formula	space group	method	result
Ti-Cr-Ga compound Ti6CrGa2	P-62m, hexagonal	r2SCAN	Ga quadrupolar coupling magnitude 41.4 MHz; maximum gallium nuclear quadrupole resonance (NQR) frequency 20.7 MHz
Hf2TiNi3PdAs4	Pm, monoclinic	r2SCAN	unscreened plasma frequency 0.89 eV; root-mean-square Fermi velocity 1.96 ×10⁵ m/s; resistivity–mean free path product (ρλ) 130 ×10⁻¹⁶ Ω m²; plasma frequency along the direction where it is lowest 0.48 eV; highest plasma frequency ω_p in any direction 1.17 eV; ρ × λ (best axis) 73.8 ×10⁻¹⁶ Ω m²
NbOCl3	P-421m	r2SCAN	electronic band gap at the r2SCAN level without SOC 3.17 eV
sodium magnesium gold telluride NaMgAuTe2	P2/c, monoclinic	r2SCAN+rVV10	main component V_zz of the EFG tensor at Na -0.39 ×10²¹ V/m²; (V_xx − V_yy)/V_zz at the Na site 0.77; Na quadrupolar coupling magnitude 0.980 MHz; maximum sodium nuclear quadrupole resonance (NQR) frequency 0.537 MHz; main component V_zz of the EFG tensor at Mg 1.45 ×10²¹ V/m²; (V_xx − V_yy)/V_zz at the Mg site 0.46
Sr2Mg2Bi3	C2/m	r2SCAN+rVV10	hole effective mass along [010] 0.15 m0; hole eff. mass (15° from c) 0.76 m0; hole effective mass at 15° from the normal to the bc plane 2.5 m0
Fr2SnAs2S6	P-3m1, trigonal	r2SCAN+rVV10	mean atomic volume 29 Å3/atom
copper scandium indium sulfide CuSc2InS4	Cmcm, orthorhombic	r2SCAN	E_above_hull 77 meV per atom; crystal binding energy relative to isolated atoms 4.74 eV/atom; mass per unit volume 4.08 g/cm^3
Fe-Pd-Al compound Fe3PdAl4	P2/m, monoclinic	r2SCAN	n(Fe 3d) per atom summed over filled states 6.9; barycentre of the filled part of the Fe 3d band referenced to the Fermi energy -2.46 eV; n(Pd 4d) per atom summed over filled states 9.4; barycentre of the filled part of the Pd 4d band referenced to the Fermi energy -4.53 eV; n(Al 3p) per atom summed over filled states 2.4; barycentre of the filled part of the Al 3p band referenced to the Fermi energy -4.21 eV